{"compound": "kesterite Ag2ZnGeS4", "space_group": "I-4", "observed": "Ag2ZnGeS4 (phase not stated): formation enthalpy -449.2 kJ/mol (298 K)", "method": "PBEsol", "E_f [eV atom⁻¹]": -0.40}
{"compound": "HfZr3O8", "space_group": "P-4m2", "method": "LDA", "E_f [eV atom⁻¹]": -3.81}
{"compound": "InGa2Al3P6", "space_group": "P31m", "method": "MACE-MPA-0 (machine-learned potential)", "E_f [eV atom⁻¹]": -0.48}
{"compound": "RuAl2", "space_group": "I4/mmm", "method": "MACE-MPA-0 (machine-learned potential)", "E_f [eV atom⁻¹]": -0.69}
{"compound": "WTeMoO₉", "space_group": "No. 164", "system": "P-3m1 order with 0% unlike pairs", "method": "optB86b-vdW", "remark": "doubtful: it includes the strain energy of another functional's geometry", "E_f [eV atom⁻¹]": -1.73}
{"compound": "ordered Ge₀.₅Si₂.₅N₄", "space_group": "No. 6", "method": "r2SCAN", "E_f [eV atom⁻¹]": -1.09}
{"compound": "rhombohedral CdSnO₃", "method": "PBE+D3(BJ)", "E_f [eV atom⁻¹]": -1.57}
{"compound": "AgAlSSe", "space_group": "No. 9", "method": "PBE", "remark": "doubtful: it includes the strain energy of another functional's geometry", "E_f [eV atom⁻¹]": -0.68}
{"compound": "LaGeSi", "space_group": "No. 119", "method": "PBE", "E_f [eV atom⁻¹]": -0.67}
{"compound": "LiAlMnO₄", "space_group": "No. 62", "method": "PBE+U", "E_f [eV atom⁻¹]": -2.55}
{"compound": "Cd₆S₂Se₃Te", "space_group": "No. 156", "method": "PET-MAD-S 1.6 (machine-learned potential)", "E_f [eV atom⁻¹]": -0.74}
{"compound": "InGa2N3", "space_group": "Imm2", "method": "PET-OMAD-S (machine-learned potential)", "E_f [eV atom⁻¹]": -0.38}
{"compound": "TaSi₃C₄", "space_group": "No. 156", "method": "MACE-MPA-0 (machine-learned potential)", "E_f [eV atom⁻¹]": -0.09}
{"compound": "LiAgCS₃", "space_group": "No. 9", "method": "PBE+D3(BJ)", "remark": "doubtful: it includes the strain energy of another functional's geometry", "E_f [eV atom⁻¹]": -0.28}
{"compound": "Hf4ZrS2Se8", "space_group": "P-3m1", "method": "PBE+D3(BJ)", "E_f [eV atom⁻¹]": -1.41}
{"compound": "CsCNS", "space_group": "No. 62", "observed": "formation enthalpy -50 kcal/mol, or -0.542 eV/atom (298 K, thiocyanate)", "method": "PBE+D3(BJ)", "remark": "doubtful: it includes the strain energy of another functional's geometry", "E_f [eV atom⁻¹]": -0.53}
{"compound": "ordered Hg₃Sb₁.₅As₀.₅", "space_group": "No. 166", "method": "r2SCAN", "E_f [eV atom⁻¹]": 0.26}
{"compound": "SnCdO₂", "space_group": "No. 129", "method": "SevenNet-0 (machine-learned potential)", "remark": "doubtful: it includes the strain energy of another functional's geometry", "E_f [eV atom⁻¹]": -1.05}
{"compound": "TaNb₂PO₁₀", "space_group": "No. 81", "method": "PBE", "remark": "doubtful: it includes the strain energy of another functional's geometry", "E_f [eV atom⁻¹]": -2.49}
{"compound": "PtNi3SiGe3", "space_group": "Pm", "method": "SevenNet-0 (machine-learned potential)", "E_f [eV atom⁻¹]": -0.41}
{"compound": "LiNiSn₂", "space_group": "No. 164", "method": "PBE", "E_f [eV atom⁻¹]": -0.24}
{"compound": "Fe₃Co₂Ni", "space_group": "No. 123", "method": "SevenNet-l3i5 (machine-learned potential)", "E_f [eV atom⁻¹]": -0.12}
{"compound": "ordered Na₀.₅Li₀.₅AlO₂", "space_group": "No. 20", "method": "MACE-MPA-0 (machine-learned potential)", "E_f [eV atom⁻¹]": -2.78}
{"compound": "NaBi3", "space_group": "Pm-3m", "method": "MACE-MPA-0 (machine-learned potential)", "E_f [eV atom⁻¹]": -0.15}